Computed values

compound; case; theory; remark; thermochemical threshold E_th(0 K) [eV]
gas-phase dissociative electron attachment e⁻ + EtPO3H2 → CH3CH2P(O)OH⁻ + OH; parent molecule: ethylphosphonic acid; PBE0-D3(BJ)//ωB97X-D3(BJ); not checked against measurements; 3.26
reaction FeBr(CO)(g) + e⁻ → Fe(CO)(g) + Br⁻(g); -; B2GP-PLYP-D3(BJ)//ωB97X-D3(BJ); "not checked against measurements; a ground state's spin is unsure"; 1.14
dissociative electron ionisation of an isolated LaF3 molecule giving neutral LaF2, F⁺ and 2 outgoing electrons; -; PBE0-D3(BJ)//ωB97X-D3(BJ); not checked against measurements; 23.94
gas-phase dissociative ionization e⁻ + AlMe3(NMe3) → AlMe3⁺ + NMe3 + 2 e⁻; -; B2GP-PLYP-D3(BJ)//ωB97X-D3(BJ); not checked against measurements; 10.04
the gas-phase dissociative electron attachment e⁻ + Hf(SiMe3)(OMe)3 → Hf(OMe)3 + SiMe3⁻; -; ωB97M-V//ωB97X-D3(BJ); not checked against measurements; 1.96
the gas-phase dissociative ionization e⁻ + CF3CF=CH2 → CH2CFCF2 + F⁺ + 2 e⁻; parent molecule: 2,3,3,3-tetrafluoropropene; CCSD(T)//ωB97X-D3(BJ); -; 22.39
e + CF3CHFCHF2 → CF3CHFCHF⁻ + F (gas-phase dissociative attachment, rearranged anion); parent molecule: 1,1,1,2,3,3-hexafluoropropane; PBE0-D3(BJ)//ωB97X-D3(BJ); not checked against measurements; 2.28
dissociative electron ionisation of an isolated ReF2 molecule giving neutral ReF, F⁺ and 2 outgoing electrons; -; PBE0-D3(BJ)//ωB97X-D3(BJ); "not checked against measurements; a ground state's spin is unsure"; 22.88